crystal  space group  theory  reflectance at a wavelength of 450 nm [%]  reflectance at a wavelength of 550 nm [%]  reflectance at a wavelength of 633 nm [%]  reflectance at a wavelength of 650 nm [%]
lanthanum gallium selenide La2GaSe  Cmcm, #63  r2SCAN+rVV10  38  42  41  41
Sr-In-Sn compound Sr2InSn  P21/m, #11  DFT (r2SCAN)  46  46  46  46
Ca-Au-Sn-Bi compound Ca3AuSn3Bi2  P-62m, #189  r2SCAN+rVV10  59  53  47  47
zirconium palladium silicide Zr3Pd7Si4  C2/m, #12  DFT (r2SCAN)  50  54  52  52
strontium calcium aluminum antimonide Sr2CaAl2Sb4  C2/m, #12  r2SCAN+rVV10  42  40  39  39
Pt-Cu-Al compound Pt4Cu5Al  P-1, #2  DFT (r2SCAN)  57  60  60  61
Mg-Zr-Au-Zn compound MgZrAuZn  F-43m, #216  DFT (r2SCAN)  43  47  51  52
Mg-Ru-Sn compound Mg2RuSn  P63/mmc, #194  DFT (r2SCAN)  35  46  50  51
Ba-Cu-In compound BaCu3In3  Pmmn, #59  DFT (r2SCAN)  56  53  64  67
Y-Pd-Au compound YPd8Au2  C2/m, #12  DFT (r2SCAN)  56  59  61  62
Gd-Ag-Zn compound GdAg2Zn3  P6/mmm, #191  DFT (r2SCAN)  37  59  67  68
Sc-Zr compound Sc3Zr  P63/mmc, #194  DFT (r2SCAN)  59  56  56  55